Simulation summary

Within mTASK, MgZnSe2 (P3m1, #156) is found to have a calculated smallest direct gap of 3.490 eV. Within HSE06+D3(BJ), Nb4Si3GeSe4 (I-42m) is found to have a density of states within about 0.4 eV of the Fermi level of 0.330 states/eV per atom. Sc2Se3 (Immm, #71) was studied in LDA, where its calculated smallest direct gap equals 1.123 eV. As measured, Sc2Se3 (Fddd) has a band gap of 2.13 eV. Within HSEsol, zinc-blende SiGe (F-43m) is found to have a calculated smallest direct gap of 2.526 eV. TiRh2 (Cmmm, #65) was studied in PET-OMAD-S (machine-learned potential), where its volume equals 13.9 Å³ per atom. Within r²SCAN, Hf2Pb (Cmcm) (on the lattice of Ti2Pb) is found to have a lowest optical phonon at the zone centre (negative if imaginary) of 77.42 cm⁻¹. Within DSH, YCuSe2 (R-3m, #166) is found to have a calculated smallest direct gap of 4.248 eV. Within HSE, Cd3Sn2SeTe4 (I4mm) is found to have a volume of 28.7 Å³ per atom.